Computed values

- TiO<sub>2</sub>:Y,Li (rutile, 1 Y_Ti + 1 Li_i in 8 f.u.), lowest arrangement found, stress-free, space group P1, the ideal rutile cell's axes a ≤ b: LDA (remark: not checked against measurements; the cell is polar, so this may be a frozen ferroelectric's response; undoped rutile TiO2 comes out much too soft; includes local shifts around the defects) ionic polarization from formal charges 10.6 μC/cm²
- amorphous In-Ga mixed oxide with a molar In-to-Ga ratio of 3:1, O atom (bonded to 3 In and 1 Ga; 3.37 Å from the defect) at interstitial H (charge -1; as H on metal; nearest metals In at 1.8 Å, In at 2.0 Å, Ga at 2.8 Å, In at 3.0 Å and Ga at 3.7 Å): r2SCAN (remark: such values missed their lab check; a learned potential made the glass; usually not the lowest form at this charge) quadrupole coupling C_Q of ¹⁷O 2.53 MHz, field-gradient asymmetry η 0.56
- near-interface Sn_Ga plus H in an a-HfO<sub>2</sub>/a-InGa<sub>3</sub>Zn<sub>2</sub>O<sub>8</sub> stack, 2.6 Å into the amorphous InGa3Zn2O8 from interface 1: HSE06 (remark: one site in one model; shallow levels aren't counted; includes a wider rearrangement of the stack) stable charge across the gap of amorphous InGa3Zn2O8 2 e
- bare tungsten(110), reaction HfCp2Cl2 → Hf(C5H5)2Cl* + Cl* (HfCp2Cl2 = dichlorobis(cyclopentadienyl)hafnium) at a full inhibitor layer of (dimethylamino)trimethylsilane (bound by SiMe3(NMe2) → SiC5H14N* + ½ H2; 2.0 per nm²), 1.48 nm² cell, gas at 10 Pa: transition-state theory on optB88-vdW//r2SCAN+rVV10 (remark: not checked against measurements; a product has no bond to the surface, and might desorb; its electronic state is in doubt; the inhibitors move aside, over an unknown barrier; the product can fall back, so it assumes a further step that takes 1 s; with estimated vibrations) log10 of the net rate per site in s⁻¹, ignoring competing reactions (150 °C) -11.4, log10 of the net rate per site in s⁻¹, ignoring competing reactions (250 °C) -12.1, log10 of the net rate per site in s⁻¹, ignoring competing reactions (350 °C) -12.5
- In<sub>2</sub>O<sub>3</sub> (bulk) [Ia-3], etch reaction 1/2 In2O3(s) + 3 HCl(g) + 2 NH3(g) → InCl3(NH3)2(g) + 1.5 H2O(g): HSE06-D3(BJ)//r2SCAN+rVV10 (remark: only r2SCAN+rVV10 has a lab check's verdict) overall reaction energy per atom removed -2.51 eV
- intermediate in the aqueous cleavage of the Ge-O bond of GeH3-OH by F⁻, 3 further explicit waters, etchant at 1 mol/L, associative path; at this point: adduct: B3LYP-D4/C-PCM Ge-O distance (bond to the leaving group) 1.878 Å, Ge-F distance (new bond) 2.431 Å, angle between the new bond and the bond to the leaving group 177 degrees
- gas-phase dissociative ionization e⁻ + MgCl(NHMe) → Mg(NHMe) + Cl⁺ + 2 e⁻: ωB97M-V//ωB97X-D3(BJ) (remark: not checked against measurements) thermochemical threshold energy at 0 K 17.91 eV
- alpha-quartz SiO2 [P3221], C on Si's site next to N on O's site, charge -1, C1 symmetry, local vibrational mode: the highest of 4, shared by the defect's C and N: r2SCAN (remark: the structure may be metastable in r2SCAN) share of the mode's kinetic energy (on the defect's N) 0.60, share of the mode's kinetic energy (on the defect's C) 0.29, angle of the motion from the c axis (for the defect's N) 48 degrees
- gas-phase dissociation B(iPr)Cl2⁻ → B(iPr)Cl⁻ + Cl: ωB97M-V//ωB97X-D3(BJ) (remark: not checked against measurements) dissociation energy at 0 K 4.59 eV
- parallel bilayer WS<sub>2</sub> on the sliding pathway with initial state AbA BcB and final state AbA CaC, under a vertical pressure of 2 GPa, sites lettered from the bottom, anions in capitals: r2SCAN+rVV10 (remark: not checked against measurements) 2D elastic constant C11 of one layer 159.1 N/m, 2D elastic constant C12 of one layer 35.3 N/m
- clean (-111)-oriented slab of monoclinic HfO<sub>2</sub>, ligand transfer O* + SF4 → O-SF3* + F*, which hands F to a top Hf atom (originally bonded to 6 O), 1.31 nm² cell: ωB97M-V//r2SCAN+rVV10 (remark: not checked against measurements) reaction energy (from the separated reactants to the product) -1.91 eV, reaction energy (from the separated reactants to the product, at the best site found) -2.01 eV
- amorphous InGaZnO<sub>4</sub> generated with a cooling rate of 3 K/ps, Ga atom (bonded to 5 O; 3.91 Å from the defect) at an O vacancy holding one H (charge +1; as H on metal; the missing O was bonded to 1 In, 1 Ga and 2 Zn; nearest metals Ga at 1.9 Å, Zn at 2.1 Å, Zn at 2.5 Å, In at 2.6 Å and Ga at 3.5 Å): HSE06 on r2SCAN geometries (remark: such values missed their lab check; a learned potential made the glass) quadrupole coupling C_Q of ⁷¹Ga 19.2 MHz